Calculated properties

r2SCAN+rVV10 run on Cs2NiTe3 (space group #63) finished: magnetization M = 0.0 μ_B/atom
HSEsol run on Mg8Hg23BeS32 (space group #111) finished: magnetization M = 0.0 μ_B/atom